First-principles data

gaseous WF5(NHMe)⁺, doublet, cation of: pentafluoro(methylamido)tungsten by ωB97X-D3(BJ) (remark: the ion is at best metastable) → highest Hirshfeld-partitioned spin population at a single F center 0.01, Hirshfeld spin population on the methylamido ligand 0.94
an isolated pair of neutral Zn and Os atoms, lowest electronic state found by scalar-relativistic r2SCAN → E(next) − E(lowest) for the electron configurations found at R = 1.5 Å 0.91 eV, E(next) − E(lowest) for the electron configurations found at R = 1.6 Å 0.47 eV, E(next) − E(lowest) for the electron configurations found at R = 1.8 Å 0.25 eV, E(next) − E(lowest) for the electron configurations found at R = 2 Å 0.37 eV, E(next) − E(lowest) for the electron configurations found at R = 2.2 Å 0.25 eV, E(next) − E(lowest) for the electron configurations found at R = 2.4 Å 0.13 eV